Zn5S3Se2 (R3m), (11-20) surface, 3.9 Å film / DFT (LDA) / electron affinity 2.84 eV
YNi2B2C (I4/mmm), (100) surface, 3.5 Å film / DFT (r2SCAN) / N(E) within ~0.2 eV of E_F 0.512 states/eV per atom
rhombohedral lanthanum oxide fluoride, neutral interstitial copper atom, 24-atom supercell, referenced to the pure elements / WC (remark: doubtful: it includes the strain energy of another functional's geometry) / E_f 4.13 eV
β-LiPb (Pm-3m), (110) surface, 12.6 Å film / PET-OMat-S (machine-learned potential) / surface energy σ 0.44 J m⁻²